DFT results

| Formula | Symmetry | Method | Remark | Result |
|---|---|---|---|---|
| cubic Ca$_{2}$SbPS$_{6}$ | Fm-3m | GGA-PBE | - | theoretical density 3.155 g/cm^3; mean distance to the closest neighbouring atom 2.530 Å; cell parameter a 9.638 Å; mean first-shell distance at the S site 2.277 Å |
| TaMoN2 | P-3m1 | SevenNet-l3i5 (machine-learned potential) | without LO-TO splitting | highest optical phonon frequency at Γ 368 1/cm |